According to HSE06, Cs2Pd3S4 [#194] has a computed band-gap energy of 2.36 eV.

At the r2SCAN level, CaY3Fe [#221] shows an unscreened plasma frequency of 2.97 eV, an rms band velocity at the Fermi level of 3.69 ×10⁵ m/s, a figure of merit ρ0λ of 21.9 ×10⁻¹⁶ Ω m² and a spin polarization of the current of 1 %.